1. GaAlAsP (space group Cm): GFN1-xTB (tight binding) enthalpy of mixing ΔH_mix from the Cm end members GaAlAs₂ and GaAlP₂ -25.68 meV/atom